First-principles data

* amorphous InZnO_x (In/Zn = 1/5), Zn atom (bonded to 4 O at 1.91 to 2.04 Å) (the lower in coupling of 2 such), defect-free quenched configuration #4: r2SCAN with semicore states (remark: such values missed their lab check; a learned potential made the glass) ⁶⁷Zn NMR quadrupolar coupling parameter C_Q 16.1 MHz